{"formula": "lanthanum lutetium oxide", "sg": "R3c, No. 161", "xc": "r2SCAN meta-GGA", "magnetic moment [μ_B/atom]": 0.00}
{"formula": "Mn3Al2Si4", "sg": "C2, No. 5", "xc": "r2SCAN meta-GGA", "magnetic moment [μ_B/atom]": 0.00}
{"formula": "Tb19As7Se18", "sg": "P1, No. 1", "xc": "r2SCAN+rVV10", "remark": "4f moments left out", "magnetic moment [μ_B/atom]": 0.00}
{"formula": "Zn3Al3O8", "sg": "R-3m, No. 166", "xc": "r2SCAN meta-GGA", "magnetic moment [μ_B/atom]": 0.07}
{"formula": "RuCu", "sg": "Fd-3m, No. 227", "xc": "r2SCAN meta-GGA", "magnetic moment [μ_B/atom]": 0.41}
{"formula": "RbMgAlH6", "sg": "P3m1", "xc": "r2SCANh", "magnetic moment [μ_B/atom]": 0.00}
{"formula": "Ti2Ag2Al", "sg": "I4/mmm", "xc": "r2SCAN meta-GGA", "magnetic moment [μ_B/atom]": 0.00}
{"formula": "Ba3SnO5", "sg": "P4/mmm, No. 123", "xc": "r2SCAN meta-GGA", "magnetic moment [μ_B/atom]": 0.00}
{"formula": "Sc4SbTe3", "sg": "I4/mmm", "xc": "r2SCAN+rVV10", "magnetic moment [μ_B/atom]": 0.00}
{"formula": "Ga2Cr7Te16", "sg": "R-3m", "xc": "r2SCAN+D4", "magnetic moment [μ_B/atom]": 0.00}
{"formula": "NaTi7V7O24(SO4)", "sg": "P1", "xc": "r2SCAN+U", "remark": "the magnetic order is undecided", "magnetic moment [μ_B/atom]": 0.23}
{"formula": "CaZr20Nb6N27", "sg": "R-3m, No. 166", "xc": "r2SCAN meta-GGA", "magnetic moment [μ_B/atom]": 0.00}
{"formula": "Rh3GaSb", "sg": "P3m1, No. 156", "xc": "r2SCAN meta-GGA", "magnetic moment [μ_B/atom]": 0.00}
{"formula": "Ta2NbO4(PO4)2F", "sg": "P21/c, No. 14", "xc": "r2SCAN+rVV10", "magnetic moment [μ_B/atom]": 0.00}
{"formula": "TaNF2", "sg": "Pnma, No. 62", "xc": "r2SCAN+rVV10", "magnetic moment [μ_B/atom]": 0.00}
{"formula": "GaVI2Cl", "sg": "Cmcm, No. 63", "xc": "r2SCAN+rVV10", "remark": "the magnetic order is undecided", "magnetic moment [μ_B/atom]": 0.60}